Computed values

At the LDA level, monoclinic AlGeSiO6 (P2, monoclinic) (on the lattice of GaGeSiO6) shows a mean distance to the nearest neighbour of 1.663 Å and a mean distance from the Al site to its 4 nearest neighbours of 1.735 Å.

According to PBEsol, orthorhombic WSnO5 (Pmn21, orthorhombic) (at 6 GPa) has a computed band gap of 0.65 eV.

At the PBE level, ScGaN2 (R-3m) (on the lattice of ScInN2) shows a mean distance to the nearest neighbour of 2.296 Å and a mean distance from the Ga site to its 6 nearest neighbours of 2.286 Å.

At the r²SCAN+D3(BJ) level, β-tetrabromosilane (+1.5% biaxial strain in the (100) plane) shows a longest distance from Si to its first shell of neighbours of 2.197 Å and a strain normal to the (100) plane of -0.725 %.